the aqueous cleavage of the Sn-O bond of Sn(CH3)(OH)2-OSn(OH)2CH3 (a cluster model of a tin-oxo resist) by two HF (3 further explicit waters, etchant at 1 mol/L, its parts already together, a path on which the metal first binds the new group) was studied in LC-ωPBE-D3(BJ)/SMD//B3LYP-D4 (remark: this method missed its lab check; no saddle was found, so a constrained structure stands in for it; includes the metal's uptake of water; the metal may hold too few waters; forms with a further bridge, which can be much lower, were left out), where its relative Gibbs energy of the third transition state (Sn-F bond formation, 25 °C, separated reactants = 0) equals -17.6 kJ mol⁻¹.
hydrolytic cleavage of the silicon–oxygen bond of the SiO₂ model compound Si(OH)₂F-OSiH₃ facilitated by aqueous H₂SO₄ (3 further explicit waters, etchant at 1 mol/L, its parts already together, associative path) was studied in ωB97M-V/C-PCM//B3LYP-D4 (remark: this method missed its lab check; in ωB97M-V/SMD it lies below a neighboring minimum, so is no barrier from that side), where its free energy of the third activated complex (H transfer) relative to the sum of the individual reactant free energies at 25 °C equals 63.1 kJ mol⁻¹.
the aqueous cleavage of the Si-O bond of Si(OH)2-O in the ring Si(OH)2O(Si(OH)2O)3 (a cluster model of SiO2) by HF2⁻ (3 further explicit waters, etchant at 1 mol/L, associative path) was studied in ωB97M-V/SMD//B3LYP-D4 (remark: this method missed its lab check; in ωB97M-V/SMD it lies below a neighboring minimum, so is no barrier from that side), where its free energy of the third activated complex (H transfer) relative to the sum of the individual reactant free energies at 25 °C equals 12.6 kJ mol⁻¹ and its Gibbs free energy change at 25 °C on going from the separated reactants to transition state 4 (breaking of the Si-O bond) equals 7.6 kJ mol⁻¹.
the aqueous cleavage of the Si-Si bond of SiH2(OH)-SiH2PH2 (a cluster model of phosphorus-doped silicon) by HF2⁻ (3 further explicit waters, etchant at 1 mol/L, associative path) was studied in DLPNO-CCSD(T)/CBS//B3LYP-D4 plus ωB97M-V/SMD solvation (remark: this method missed its lab check; in ωB97M-V/SMD it lies below a neighboring minimum, so is no barrier from that side), where its Gibbs energy ΔG of transition state 3 (involving 3 hydrogen transfers) at 25 °C referenced to the reactants at infinite separation equals 54.9 kJ mol⁻¹.